Simulation summary

| formula | system | method | remark | result |
|---|---|---|---|---|
| 6-atom rhodium nucleus on the clean ZrN(100) surface | most stable cluster geometry obtained, surface reaction not included | GGA-PBEsol | the same calculation in r2SCAN+rVV10 missed its lab check | energy per atom to break the cluster up completely into isolated adatoms on the surface 0.59 eV; detachment energy of one atom to an isolated adatom 0.43 eV; E/atom above the bulk metal 0.85 eV; energy released per atom on forming the adsorbed cluster from free gas-phase atoms (positive if exothermic) 5.82 eV; ΔE of fission into supported clusters of size 4 and 2 1.09 eV; ΔE of fission into supported clusters of size 3 and 3 1.14 eV |
| one W atom on free-standing monolayer 1T-PtSe2 with one Se vacancy in the upper face | where it lands from below | r²SCAN+rVV10 | - | Bader partial charge of tungsten 1.01 e; local magnetic moment on the W atom from Hirshfeld partitioning 2.00 μB; total magnetic moment 4 μB; shortest tungsten–selenium distance 2.34 angstrom; shortest tungsten–platinum distance 2.85 angstrom |